Simulation summary

Co2 Cu1 Ta3 (P4/mmm) by GGA-PBEsol -> B_0 224 GPa
Si3 Sn1 (P-4m2) by GGA-PBEsol -> B_0 76 GPa
Zr3Ga3Al2 (Pmmm) by PET-OMAD-S (machine-learned potential) -> B_0 97 GPa
Ru5Co7 (P3m1) by PET-OMat-S (machine-learned potential) -> B_0 217 GPa